Computed values

Q: What does rev-vdW-DF2 give for the reaction CCH2CH2CH(O)CHC* + O* → CCH2CHCH(O)CHC* + OH* on the Ru(0001) surface?
A: The C-H bond length in the transition state (breaking bond) is 1.47 angstrom, the H-O bond length in the transition state (forming bond) is 1.33 angstrom, the imaginary frequency of the transition state (magnitude, rigid slab) is 1582 cm-1, the transition-state net Bader charge of the adsorbate is -2.11 e and the ZPVE correction to the forward barrier height is -0.22 eV.

Q: What does rev-vdW-DF2 give for H loss from cyclo[CH2CH2CH2CH2CHCH]* to the surface, giving cyclo[CH2CH2CH2CHCHCH]* + H*, on Co(0001)?
A: The C-H bond length in the transition state (breaking bond) is 1.48 angstrom, the imaginary frequency of the transition state (magnitude, rigid slab) is 854 cm-1, the transition-state net Bader charge of the adsorbate is -0.38 e and the ZPVE correction to the forward barrier height is -0.13 eV.

Task: estimate the rev-vdW-DF2 result for the reaction Cu(hfac)(vtms)* → Cu(CF3C(O)CC(CF3)O)(vtms)* + H* on Al-terminated θ-CuAl2(001) precovered with 15.9 Al per nm² (1.83 nm² cell, hfac: hexafluoroacetylacetonate, vtms: vinyltrimethylsilane, SiC5H12) (remark: the barrier may be far too high, as the path may not begin at the reactant's lowest pose).
Answer: C-H bond length in the transition state (breaking bond) 1.48 angstrom, imaginary frequency of the transition state (magnitude, rigid slab) 1114 cm-1 and ZPVE correction to the forward barrier height -0.21 eV

Task: estimate the rev-vdW-DF2 result for the reaction CH3C(CH2)OH* → CH3C(CH)OH* + H* on Si-terminated MnP-type RhSi(011) (axes b < a < c).
Answer: C-H bond length in the transition state (breaking bond) 1.52 angstrom, imaginary frequency of the transition state (magnitude, rigid slab) 666 cm-1, transition-state net Bader charge of the adsorbate -0.47 e and ZPVE correction to the forward barrier height -0.16 eV

Q: What does rev-vdW-DF2 give for the loss of one H atom from adsorbed CHNH2 to the Al/Sc-terminated Al3Sc(111) surface, leaving CNH2* and H*?
A: The C-H bond length in the transition state (breaking bond) is 1.61 angstrom, the imaginary frequency of the transition state (magnitude, rigid slab) is 685 cm-1, the transition-state net Bader charge of the adsorbate is -1.36 e and the ZPVE correction to the forward barrier height is -0.17 eV.

Q: What does rev-vdW-DF2 give for CHNH* → CNH* + H* on Ru/Si-terminated RuSi(110) with the CsCl structure?
A: The C-H bond length in the transition state (breaking bond) is 1.57 angstrom, the imaginary frequency of the transition state (magnitude, rigid slab) is 680 cm-1, the transition-state net Bader charge of the adsorbate is -1.06 e and the ZPVE correction to the forward barrier height is -0.14 eV.

Task: estimate the rev-vdW-DF2 result for the H-transfer step from adsorbed CH3CH2CH to the Ir(211) surface, CH3CH2CH* → CH3CH2C* + H*.
Answer: C-H bond length in the transition state (breaking bond) 1.40 angstrom, imaginary frequency of the transition state (magnitude, rigid slab) 568 cm-1, transition-state net Bader charge of the adsorbate -0.13 e and ZPVE correction to the forward barrier height -0.12 eV

Task: estimate the rev-vdW-DF2 result for the reaction Mo(N(CH3)2)4* → Mo(CH3NCH2)(N(CH3)2)3* + H* on Mo(110) precovered with 1.7 N(CH3)2 per nm² (1.75 nm² cell).
Answer: C-H bond length in the transition state (breaking bond) 1.47 angstrom, imaginary frequency of the transition state (magnitude, rigid slab) 1153 cm-1, transition-state net Bader charge of the adsorbate -1.29 e and ZPVE correction to the forward barrier height -0.19 eV

Task: estimate the rev-vdW-DF2 result for the surface reaction CH3N(ads) → CH2N(ads) + H(ads) on the Mo/N-terminated (001) plane of β-Mo2N.
Answer: C-H bond length in the transition state (breaking bond) 1.65 angstrom, imaginary frequency of the transition state (magnitude, rigid slab) 800 cm-1, transition-state net Bader charge of the adsorbate -1.03 e and ZPVE correction to the forward barrier height -0.12 eV

Task: estimate the rev-vdW-DF2 result for the H-transfer step from adsorbed CHCHCHCHCH to the W(110) surface, CHCHCHCHCH* → CHCHCHCHC* + H*.
Answer: C-H bond length in the transition state (breaking bond) 1.54 angstrom, imaginary frequency of the transition state (magnitude, rigid slab) 1024 cm-1, transition-state net Bader charge of the adsorbate -1.85 e and ZPVE correction to the forward barrier height -0.07 eV

Task: estimate the rev-vdW-DF2 result for CH2CHC* → CHCHC* + H* on the Sc/Si-terminated ScSi(010) surface (lattice constants c < a < b).
Answer: C-H bond length in the transition state (breaking bond) 1.65 angstrom, imaginary frequency of the transition state (magnitude, rigid slab) 1073 cm-1, transition-state net Bader charge of the adsorbate -2.23 e and ZPVE correction to the forward barrier height -0.14 eV

Q: What does rev-vdW-DF2 give for H loss from cyclo[CH2CH2CH2CH2CH2CH]* to the surface, giving cyclo[CH2CH2CH2CH2CHCH]* + H*, on Rh(211)?
A: The C-H bond length in the transition state (breaking bond) is 1.46 angstrom, the imaginary frequency of the transition state (magnitude, rigid slab) is 731 cm-1, the transition-state net Bader charge of the adsorbate is -0.05 e and the ZPVE correction to the forward barrier height is -0.13 eV.

Task: estimate the rev-vdW-DF2 result for the reaction CH* → C* + H* on Si/Ti-terminated C54-TiSi2(131) (axes a < b < c).
Answer: C-H bond length in the transition state (breaking bond) 1.71 angstrom, imaginary frequency of the transition state (magnitude, rigid slab) 1148 cm-1, transition-state net Bader charge of the adsorbate -1.77 e and ZPVE correction to the forward barrier height -0.14 eV

Q: What does rev-vdW-DF2 give for splitting of chemisorbed CH3N(CH2)CH3 into adsorbed CH3N(CH)CH3 and a hydrogen adatom on Al-terminated Al3Ti(110)?
A: The C-H bond length in the transition state (breaking bond) is 1.76 angstrom, the imaginary frequency of the transition state (magnitude, rigid slab) is 847 cm-1, the transition-state net Bader charge of the adsorbate is -1.69 e and the ZPVE correction to the forward barrier height is -0.20 eV.

Q: What does rev-vdW-DF2 give for the reaction Mo(C6H6)* → Mo(cyclo[CCHCHCHCHCH])* + H* on Si-terminated tetragonal MoSi2(112)?
A: The C-H bond length in the transition state (breaking bond) is 1.84 angstrom, the imaginary frequency of the transition state (magnitude, rigid slab) is 762 cm-1, the transition-state net Bader charge of the adsorbate is -0.26 e and the ZPVE correction to the forward barrier height is -0.20 eV.

Q: What does rev-vdW-DF2 give for the loss of one H atom from adsorbed C2H5 to the Co/Si-terminated CoSi2(110) surface, leaving CH3CH* and H*?
A: The C-H bond length in the transition state (breaking bond) is 1.71 angstrom, the imaginary frequency of the transition state (magnitude, rigid slab) is 453 cm-1, the transition-state net Bader charge of the adsorbate is -1.00 e and the ZPVE correction to the forward barrier height is -0.14 eV.

Task: estimate the rev-vdW-DF2 result for the H-transfer step from adsorbed CH2 to the Cu(111) surface, CH2* → CH* + H*.
Answer: C-H bond length in the transition state (breaking bond) 1.83 angstrom, imaginary frequency of the transition state (magnitude, rigid slab) 812 cm-1, transition-state net Bader charge of the adsorbate -0.61 e and ZPVE correction to the forward barrier height -0.10 eV

Task: estimate the rev-vdW-DF2 result for the reaction CH4* → CH3* + H* on Al-terminated RuAl(100) precovered with 7.4 CH3 per nm² (1.07 nm² cell) (remark: the layer rearranges into a higher form than its reference, and a lower one may exist).
Answer: C-H bond length in the transition state (breaking bond) 1.54 angstrom, imaginary frequency of the transition state (magnitude, rigid slab) 1394 cm-1, transition-state net Bader charge of the adsorbate -0.53 e and ZPVE correction to the forward barrier height -0.12 eV

Q: What does rev-vdW-DF2 give for surface decomposition of C2H5* to CH3CH* + H* on the Si termination of tetragonal-phase WSi2(112) (remark: the barrier may be too low, as DFT didn't follow the whole path)?
A: The C-H bond length in the transition state (breaking bond) is 1.74 angstrom, the imaginary frequency of the transition state (magnitude, rigid slab) is 705 cm-1, the transition-state net Bader charge of the adsorbate is -1.08 e and the ZPVE correction to the forward barrier height is -0.16 eV.

Task: estimate the rev-vdW-DF2 result for the reaction CH4* → CH3* + H* on Si-terminated TiSi(210) (axes b < c < a).
Answer: C-H bond length in the transition state (breaking bond) 1.69 angstrom, imaginary frequency of the transition state (magnitude, rigid slab) 951 cm-1, transition-state net Bader charge of the adsorbate -0.57 e and ZPVE correction to the forward barrier height -0.17 eV

Q: What does rev-vdW-DF2 give for the H-transfer step from adsorbed CCHCHCHCHO to the Ni(111) surface, CCHCHCHCHO* → CCHCHCHCO* + H*?
A: The C-H bond length in the transition state (breaking bond) is 1.70 angstrom, the imaginary frequency of the transition state (magnitude, rigid slab) is 781 cm-1, the transition-state net Bader charge of the adsorbate is -0.98 e and the ZPVE correction to the forward barrier height is -0.16 eV.

Task: estimate the rev-vdW-DF2 result for the reaction CH3CH(CH3)NC(CH2)NC(CH3)CH3* → CH3CH(CH2)NC(CH2)NC(CH3)CH3* + H* on Ni/Si-terminated NiSi(111).
Answer: C-H bond length in the transition state (breaking bond) 1.70 angstrom, imaginary frequency of the transition state (magnitude, rigid slab) 974 cm-1, transition-state net Bader charge of the adsorbate -2.19 e and ZPVE correction to the forward barrier height -0.17 eV

Q: What does rev-vdW-DF2 give for the surface reaction CHNH* → CNH* + H* on the Si-terminated IrSi(011) surface (axes b < a < c)?
A: The C-H bond length in the transition state (breaking bond) is 1.56 angstrom, the imaginary frequency of the transition state (magnitude, rigid slab) is 826 cm-1, the transition-state net Bader charge of the adsorbate is -0.69 e and the ZPVE correction to the forward barrier height is -0.16 eV.